When C₆H₉GdO₉ (space group P2₁) is calculated with r2SCAN+rVV10, the n-type DOS effective mass is 21 m_0, the effective DOS Nc (T = 300 K) is 2.5e+21 cm^-3, the energy separation to the next conduction band of the same spin is 0.00 eV, the opposite-spin CB edge relative to the overall CB minimum is 0.51 eV, the hole effective mass is 3.8 m_0 and the density of states effective mass of holes is 2.5 m_0.